Calculated properties

Calculations on W growth on W(110) by thermal ALD, half-cycle A: WOCl4, half-cycle B: HCHO (doses: 10 Pa for 2 s then 100 Pa for 10 s, with 5 s purges) with a mean-field microkinetic model on rev-vdW-DF2 (worse than guessing on published processes) (remark: this model missed its lab check; saturation is unsure, as dense layers rebuild the surface; no growth of W, with solid C favoured; that may be false, as this functional puts deposition too far uphill) yield a net W growth per cycle at 100 °C of 0.00 atoms/nm², a net W growth per cycle at 200 °C of 0.00 atoms/nm², a net W growth per cycle at 300 °C of 0.00 atoms/nm² and a net W growth per cycle at 400 °C of 0.030 atoms/nm².